Simulation summary

We ran r2SCAN meta-GGA on InGaZnO4:W (R3m, 11.1% substitution on the In site, [W] = 1.4×10²¹ cm⁻³) (crystal with Ga and Zn in separate layers, periodic array of neutral dopants, at the undoped r2SCAN lattice, site symmetry m) (remark: not checked against measurements; the cell's shape limits the site symmetry) and found that its mean NN distance d_NN of W is 2.101 Å, its shortest bond length around W is 2.085 Å, its longest first-neighbour distance around the tungsten atom is 2.125 Å, its off-site displacement of the tungsten atom is 0.01 Å and its average first-shell distance around the replaced atom in the undoped lattice is 2.188 Å.